DD-r²SCAN predicts that a fluorine–fluorine defect pair (F_{O}–F_{O}) in cubic Y2O3 (minimum-energy configuration at every charge state) (remark: not checked against measurements) has a V_rel (q = -1, EF = VBM) of 9.9 Å3 and a relaxation volume (charge state -1, electron reservoir at the CBM) of 5.3 Å3.
RPBE on r²SCAN+rVV10 geometries predicts that a shorted capacitor of tetragonal (P4mm) BaTiO3 (001) between Al(001) electrodes (16 cation planes thick, ending in TiO2 below and BaO above, fcc Al strained to fit the film, abrupt single-domain model, polarized toward the top interface, polarity named as it started) (remark: not checked against measurements; the film lost most of its polarization as it relaxed; an electrode reconstructed; carriers spilled into the film in r2SCAN+rVV10, so barriers and fields reflect a pinned band edge, not the interface; rough, as the potential in the film isn't linear) has an E⊥ in the film (normal to the film plane, negative if opposing P) of -1.3 MV/cm.
PBE0-D3(BJ)//ωB97X-D3(BJ) predicts that gaseous CHF=CF (name: 1,2-difluorovinyl radical) (remark: this method's mean absolute error is over its lab check's limit) has an adiabatic electron affinity Eea of 1.80 eV.
rev-vdW-DF2 predicts that the reaction cyclo[CH(SiCl2)CHCHCHCH]* → (Cp)* + SiCl2* on Ni-terminated δ-Ni2Si(100) (axes b < a < c) (remark: not checked against measurements) has a ΔrE for separately adsorbed species of 0.27 eV.